TlLi₂AsSe₃S [Cm, no. 8] by DFT-PBEsol → directional harmonic mean hole mass ⟨1/m_h*⟩⁻¹ 0.434 m₀, arithmetic mean of the Voigt and Reuss shear moduli 12.91 GPa, E_Hill 33.44 GPa, highest Gamma-point phonon wavenumber of the calculated cell 379.6 cm-1, enthalpy of mixing ΔH_mix from the I4̄2m end members Li₂TlAsS₄ and Li₂TlAsSe₄ 1.262 meV per atom, isotropic Poisson ratio (VRH) 0.295
ordered Sb₂SSe₀.₅Te₁.₅ [Cm, no. 8] by r²SCAN+D3(BJ) → directional harmonic mean hole mass ⟨1/m_h*⟩⁻¹ 0.272 m₀
Cd₂Ba₂SeS₃O₁₆ [P1, no. 1] by DFT-r2SCAN (remark: doubtful) → directional harmonic mean hole mass ⟨1/m_h*⟩⁻¹ 3.528 m₀
K2NaSbO4 [I-4] by DFT-PBEsol (remark: doubtful) → directional harmonic mean hole mass ⟨1/m_h*⟩⁻¹ 8.460 m₀
ordered Sr₂Ta₀.₅Nb₁.₅O₇ [Amm2, no. 38] by DFT-r2SCAN (remark: doubtful) → directional harmonic mean hole mass ⟨1/m_h*⟩⁻¹ 3.035 m₀
Pb₃Mg₂S₃Se₂ [R3m, no. 160] by TASK → directional harmonic mean hole mass ⟨1/m_h*⟩⁻¹ 0.283 m₀
Zn₄Mg₂Se₂S₃Te [Cm, no. 8] by DFT-r2SCAN → directional harmonic mean hole mass ⟨1/m_h*⟩⁻¹ 0.405 m₀, enthalpy of mixing ΔH_mix from the Cm end members Mg₂Zn₄Se₅Te and Mg₂Zn₄S₅Te -2.229 meV per atom
PtK₂I₂Br₂ [Cmmm, no. 65] by DFT-PBEsol (remark: doubtful) → directional harmonic mean hole mass ⟨1/m_h*⟩⁻¹ 1.683 m₀
SrGe₂I₆ [C2/m, no. 12] by vdW-DF2 → directional harmonic mean hole mass ⟨1/m_h*⟩⁻¹ 1.099 m₀
SiAsS [P1̄, no. 2], ultrathin sheet, number of layers: 2 by HLE17 → directional harmonic mean hole mass ⟨1/m_h*⟩⁻¹ 2.129 m₀
ordered Sr₃.₅Ca₀.₅NiS₆ [R32, no. 155] by DFT-HSE06 → directional harmonic mean hole mass ⟨1/m_h*⟩⁻¹ 0.660 m₀, enthalpy of mixing ΔH_mix from the R3̄c end members Ca₄NiS₆ and Sr₄NiS₆ -10.03 meV per atom
Pb4S3Se [P21/m] by MS0 (remark: doubtful) → directional harmonic mean hole mass ⟨1/m_h*⟩⁻¹ 0.134 m₀
RbPt2S3 [R-3m] by DFT-PBEsol → directional harmonic mean hole mass ⟨1/m_h*⟩⁻¹ 1.208 m₀
AlVO₄ (aluminum vanadium oxide) [Fd3̄m, no. 227] by TM → directional harmonic mean hole mass ⟨1/m_h*⟩⁻¹ 1.407 m₀
ordered MgAl₁.₅Ga₀.₅Te₄ [C2, no. 5] by DFT-r2SCAN → directional harmonic mean hole mass ⟨1/m_h*⟩⁻¹ 0.748 m₀, enthalpy of mixing ΔH_mix from the I4̄ end members MgGa₂Te₄ and MgAl₂Te₄ 0.808 meV per atom
ordered Ta₀.₂₅Nb₀.₇₅NO [Cm, no. 8] by DFT (LDA) → directional harmonic mean hole mass ⟨1/m_h*⟩⁻¹ 1.086 m₀, enthalpy of mixing ΔH_mix from the C2/m end members TaNO and NbNO 4.509 meV per atom
Hg₂CdSeTe₂ [C2, no. 5] by DFT-r2SCAN → directional harmonic mean hole mass ⟨1/m_h*⟩⁻¹ 1.784 m₀
InS (indium sulfide) [R3̄m, no. 166] by DFT (LDA) → directional harmonic mean hole mass ⟨1/m_h*⟩⁻¹ 0.262 m₀
AlGaS₂Se [Cmc2₁, no. 36] by rev-vdW-DF2 (remark: doubtful) → directional harmonic mean hole mass ⟨1/m_h*⟩⁻¹ 0.784 m₀
Sn₃ZrS₇Se [Pm, no. 6], ultrathin sheet, number of layers: 2 by r²SCAN+D3(BJ) → directional harmonic mean hole mass ⟨1/m_h*⟩⁻¹ 0.316 m₀
AsSeCl [P3m1] by mTASK → directional harmonic mean hole mass ⟨1/m_h*⟩⁻¹ 1.022 m₀
Li4LaSb3O8 [I4mm] by DFT-HSE06 → directional harmonic mean hole mass ⟨1/m_h*⟩⁻¹ 0.304 m₀
HfSe₂ (hafnium selenide) [C2/m, no. 12] by r²SCAN+D3(BJ) → directional harmonic mean hole mass ⟨1/m_h*⟩⁻¹ 0.286 m₀, arithmetic mean of the Voigt and Reuss shear moduli 20.58 GPa, E_Hill 51.39 GPa, isotropic Poisson ratio (VRH) 0.248
CdZnCaTeO₆ [R3, no. 146] by DFT-HSE06 → directional harmonic mean hole mass ⟨1/m_h*⟩⁻¹ 3.003 m₀, enthalpy of mixing ΔH_mix from the R3 end members CaZn₂TeO₆ and CaCd₂TeO₆ 32.84 meV per atom
Ga₃AlIn₂Te₅Se [Cm, no. 8] by DFT (LDA) → directional harmonic mean hole mass ⟨1/m_h*⟩⁻¹ 0.338 m₀
CoLa₂Ba₂Te₂O₁₂ [R3̄, no. 148] by r²SCAN+rVV10 (remark: doubtful) → directional harmonic mean hole mass ⟨1/m_h*⟩⁻¹ 7.176 m₀
SrHBr₂ [Pm, no. 6] by rSCAN → directional harmonic mean hole mass ⟨1/m_h*⟩⁻¹ 4.049 m₀
ordered Ba₀.₅Sr₀.₅WO₄ [I4̄m2, no. 119] by DFT-r2SCAN (remark: doubtful) → directional harmonic mean hole mass ⟨1/m_h*⟩⁻¹ 2.553 m₀
UO₂Cl₂ [R3̄m, no. 166] by r²SCAN+D3(BJ) (remark: doubtful) → directional harmonic mean hole mass ⟨1/m_h*⟩⁻¹ 2.435 m₀
Os2Sb2TeS [P-1] by MS-PBEl → directional harmonic mean hole mass ⟨1/m_h*⟩⁻¹ 0.616 m₀
CdAt₂ [R3̄m, no. 166] by rVV10 → directional harmonic mean hole mass ⟨1/m_h*⟩⁻¹ 0.644 m₀, arithmetic mean of the Voigt and Reuss shear moduli 8.49 GPa, E_Hill 22.33 GPa, elastic stiffness coefficient c11 39.16 GPa, elastic stiffness coefficient c12 15.81 GPa
ordered WS₁.₅Te₀.₅ [P2/m, no. 10], ultrathin sheet, number of layers: 2 by HSE06+D3 (remark: doubtful) → directional harmonic mean hole mass ⟨1/m_h*⟩⁻¹ 2.072 m₀